r2SCAN meta-GGA gives Mg2SiTe4 (space group Pnma) a net magnetic moment μ of 0.0 Bohr magnetons per atom.
r²SCAN+rVV10 gives Al3AsSe2S (space group Amm2) a net magnetic moment μ of 0.0 Bohr magnetons per atom.
r2SCAN meta-GGA predicts that Sc2Ir3Al (space group P-3m1) has a net magnetic moment μ of 0.0 Bohr magnetons per atom.
r²SCAN+rVV10 gives CaHgCl4 (space group P21/c) a net magnetic moment μ of 0.0 Bohr magnetons per atom.
r2SCAN meta-GGA predicts that WC-type niobium nitride has a net magnetic moment μ of 0.0 Bohr magnetons per atom.
r²SCAN+rVV10 predicts that cadmoindite (cadmium indium sulfide) has a net magnetic moment μ of 0.0 Bohr magnetons per atom.
r²SCAN+rVV10 gives La2ThB6C3 (space group R-3m) a net magnetic moment μ of 0.0 Bohr magnetons per atom.
r2SCAN meta-GGA predicts that LaB2C4 (space group Cmmm) has a net magnetic moment μ of 0.0 Bohr magnetons per atom.
r²SCAN+rVV10 gives Ga2Sb2Te5 (space group P3m1) a net magnetic moment μ of 0.0 Bohr magnetons per atom.
r2SCAN meta-GGA predicts that ScZr5Sn2 (space group I4/mmm) has a net magnetic moment μ of 0.0 Bohr magnetons per atom.
r2SCAN meta-GGA gives Rb3Na8Ca2H7 (space group I4/mmm) a net magnetic moment μ of 0.0 Bohr magnetons per atom.
r2SCAN meta-GGA predicts that RaTaO3 (space group Pm-3m) has a net magnetic moment μ of 0.0 Bohr magnetons per atom.